First-principles data

We ran r²SCAN on YbRu2Ge2 in I4/mmm, no. 139 and found that its Fermi-level DOS including spin-orbit effects is 1.60 per eV per atom.